Computed values

At the r²SCANh level, NiAs-type BaO in P63/mmc shows a formation enthalpy of -2.7 eV per atom. Measurements on BaO (rock-salt, Fm-3m) find a formation enthalpy of -133.4 kcal/mol (298 K).
According to PBE, AlBO<sub>3</sub> in C2/c has a formation enthalpy of -2.6 eV per atom.
According to r2SCAN, LuScNi<sub>4</sub> in F-43m has a formation enthalpy of -0.5 eV per atom.
According to r²SCAN+U, KV<sub>4</sub>O<sub>8</sub> in C2/m has a formation enthalpy of -2.5 eV per atom.
According to r2SCAN, CaAl<sub>2</sub>S<sub>4</sub> in I-4 has a formation enthalpy of -1.6 eV per atom.
At the HSE06 level, Hg2SnF6 in R-3 shows a formation enthalpy of -2.0 eV per atom.
According to PBE, Cs<sub>2</sub>Ge<sub>2</sub>SiSe<sub>5</sub> in P-42<sub>1</sub>m has a formation enthalpy of -0.7 eV per atom.
According to PBE, LuGeF<sub>5</sub> in P2<sub>1</sub> has a formation enthalpy of -3.2 eV per atom.